DFT results

| Formula | Space group | Case | Theory | Remark | Result |
|---|---|---|---|---|---|
| LaTiAlGe2 | I-4m2 | (100) surface, 8.1 Å film | DFT (LDA) | - | near-Fermi-level density of states (DOS, window half-width ≈ 0.2 eV) 0.854 states/eV per atom |
| MgZr₄Cu(101) slab | P4/mmm, tetragonal | t_film = 12.1 Å | DFT-PBEsol | - | near-Fermi-level density of states (DOS, window half-width ≈ 0.2 eV) 1.003 states/eV per atom |
| LaCu₂GaSn | P4/nmm, tetragonal | - | DFT-r2SCAN | doubtful | near-Fermi-level density of states (DOS, window half-width ≈ 0.2 eV) 0.425 states/eV per atom |
| Ca₂Pd₆As₃(10-10) slab | P-62m, hexagonal | t_film = 18.9 Å | HSEsol | - | near-Fermi-level density of states (DOS, window half-width ≈ 0.2 eV) 0.215 states/eV per atom |
| Zr₃Se₄Te₂ | C2/m, monoclinic | nanosheet, 2-layer stack | DFT (LDA) | - | near-Fermi-level density of states (DOS, window half-width ≈ 0.2 eV) 0.172 states/eV per atom |
| Y₄AgAl₃(110) slab | P4/mmm, tetragonal | t_film = 12.6 Å | DFT-PBEsol | - | near-Fermi-level density of states (DOS, window half-width ≈ 0.2 eV) 0.711 states/eV per atom |
| LaNiGeN | P4/nmm, tetragonal | - | r2SCAN+rVV10 | - | near-Fermi-level density of states (DOS, window half-width ≈ 0.2 eV) 0.480 states/eV per atom |
| RuIr8 | - | (110) film, about 12 Å thick ({100} on the underlying cubic axes), with Ni for the outermost Ir | DFT-r2SCAN | - | near-Fermi-level density of states (DOS, window half-width ≈ 0.2 eV) 1.138 states/eV per atom |
| Zr2Ti2CrN5 | I4/mmm | - | DFT-PBEsol | - | near-Fermi-level density of states (DOS, window half-width ≈ 0.2 eV) 0.381 states/eV per atom; electron spin polarization in an energy window around EF -7.87 %; polycrystalline shear modulus in the Voigt-Reuss-Hill approximation 167.2 GPa; Young's modulus E in the Hill approximation 414.1 GPa; elastic tensor component C11 487.8 GPa; elastic tensor component C12 189.1 GPa |
| Sc₄InC₂S(11-20) slab | P-6m2, hexagonal | t_film = 6.7 Å | DFT-r2SCAN | - | near-Fermi-level density of states (DOS, window half-width ≈ 0.2 eV) 0.261 states/eV per atom |
| WCu₄Al₃ | P4/mmm, tetragonal | - | AM05 | - | near-Fermi-level density of states (DOS, window half-width ≈ 0.2 eV) 0.246 states/eV per atom |
| BaMnRuP₂ | I-4m2, tetragonal | - | DFT-r2SCAN | - | near-Fermi-level density of states (DOS, window half-width ≈ 0.2 eV) 0.427 states/eV per atom; electron spin polarization in an energy window around EF -25.64 %; largest atomic spin magnetic moment 2.666 μB |
| LaPdSi(11-20) slab | P6₃/mmc, hexagonal | t_film = 4.2 Å | r2SCAN+rVV10+SOC | - | near-Fermi-level density of states (DOS, window half-width ≈ 0.2 eV) 1.094 states/eV per atom |
| YPt₂Si(100) slab | Pnma, orthorhombic | t_film = 7.3 Å | DFT (LDA) | - | near-Fermi-level density of states (DOS, window half-width ≈ 0.2 eV) 0.732 states/eV per atom |
| Nb2Au3 | I4/mmm | (110) surface, 4.1 Å film | HSEsol | - | near-Fermi-level density of states (DOS, window half-width ≈ 0.2 eV) 0.736 states/eV per atom |
| Sc₄HfN₄(10-11) slab | R-3m, rhombohedral | t_film = 8.2 Å | DFT-PBEsol | - | near-Fermi-level density of states (DOS, window half-width ≈ 0.2 eV) 0.450 states/eV per atom |
| Ni₅CuAl₄(101) slab | P4/mmm, tetragonal | t_film = 11.3 Å | DFT-PBEsol | - | near-Fermi-level density of states (DOS, window half-width ≈ 0.2 eV) 0.535 states/eV per atom |
| Ti₂TaSi₂(100) slab | P4/mbm, tetragonal | t_film = 10.0 Å | AM05 | - | near-Fermi-level density of states (DOS, window half-width ≈ 0.2 eV) 0.858 states/eV per atom |
| Mg6La2Ge3 | P-62m | (10-10) surface, 7.1 Å film | r2SCAN+SOC | doubtful | near-Fermi-level density of states (DOS, window half-width ≈ 0.2 eV) 0.362 states/eV per atom |
| Ni3Al | Pmmn | - | DFT-r2SCAN | - | near-Fermi-level density of states (DOS, window half-width ≈ 0.2 eV) 1.210 states/eV per atom |
| Ta₃Ge₂(100) slab | P4/mbm, tetragonal | t_film = 3.4 Å | DFT-PBEsol | - | near-Fermi-level density of states (DOS, window half-width ≈ 0.2 eV) 1.033 states/eV per atom |
| ScZr₂Zn₆ | - | slab model of the (10-10) surface, ~13 Å slab cut parallel to {11-20} of the hexagonal parent structure, with In occupying the outermost Zn sites | DFT (LDA) | - | near-Fermi-level density of states (DOS, window half-width ≈ 0.2 eV) 0.833 states/eV per atom |
| Pd₂Ni(001) slab | C2/m, monoclinic | t_film = 11.6 Å | DFT-PBEsol | - | near-Fermi-level density of states (DOS, window half-width ≈ 0.2 eV) 1.648 states/eV per atom; electron spin polarization in an energy window around EF -71.90 %; largest atomic spin magnetic moment 0.943 μB |
| SrLaZn2Si2 | P-3m1 | (11-20) surface, 4.2 Å film | r2SCAN+D4 | - | near-Fermi-level density of states (DOS, window half-width ≈ 0.2 eV) 0.985 states/eV per atom |